| compound | method | remark | ETS − EIS, with the adsorbed reactant as initial state [eV] |
|---|---|---|---|
| Al(CH₃)Cl* dissociation into AlCl* and CH₃* on Mo(110) | rev-vdW-DF2 | this method missed its lab check; a pose with a barely broken bond is lower | 0.23 |